According to DFT (PBEsol), Ba$_2$LaTaO$_6$ (Pmm2, No. 25) has a computed band gap of 2.94 eV.

According to HSE06@PBE, SiPCl (P1) (+1.6% uniaxial strain along [001]) has a computed band gap of 1.32 eV.